1. [Ni(C₄H₄NO₂)(H₂O)₅]⁺ dissolved in water, octahedral, triplet, ligand bound by 1 amide N; ligand, in any protonation state: succinimidate: B3LYP-D4/C-PCM with no outer waters bond length from Ni to the ligand's amide N 2.087 Å, minimum Ni–O(H2O) bond distance 2.087 Å, greatest nickel–oxygen bond length to an aqua ligand 2.125 Å